First-principles data

With DFT (PBEsol), we obtain for Ni7Si4 (space group P-6m2) (+3% biaxial strain in the (0001) plane) a unit-cell edge length a of 3.936 angstrom, a cell length c of 9.546 angstrom, a mass per unit volume of 6.782 g/cm³, a mean nearest-neighbour (NN) spacing of 2.312 angstrom, a d_min(Ni–first shell) of 2.273 angstrom and a first-shell Ni bond distance (max.) of 2.596 angstrom.